| Crystal | Symmetry | Method | ΔH_f [eV per atom] |
|---|---|---|---|
| KSc4As3Te2 | R-3m | r2SCAN | -1.51 |
| O9 Ta2 Ti2 | C2/c | r2SCAN | -3.18 |
| B16 N16 O6 Ti3 | P3̄ | r2SCAN | -1.77 |
| As1 Nb3 S6 | P6₃22 | r2SCAN | -1.04 |
| Np1 O4 Sr1 | Cmmm | r2SCAN | -3.18 |
| ScHfCN | P4/nmm | r2SCAN | -1.60 |
| Co2 Mg1 S4 | Fd3̄m | r2SCAN | -0.78 |
| Cs3 Sb1 Se3 | P2₁3 | r2SCAN+rVV10 | -1.16 |
| As31 Ge8 Si8 Tl1 Zn16 | P1 | r2SCANh | -0.23 |
| Cr8 Mn4 Si23 | C2 | r2SCAN | -0.23 |
| PdCu3 | I4/mmm | r2SCAN | -0.09 |
| Ta8SbS | P4mm | r2SCAN | -0.24 |
| EuZr6WO16 | P1 | PBE0 | -3.30 |
| TiTaGeSi3 | C2 | r2SCAN | -0.43 |
| Cd1 O7 Zn6 | R3 | HSE06 | -1.45 |
| ZrAs2 | Pnma | PBEsol | -0.93 |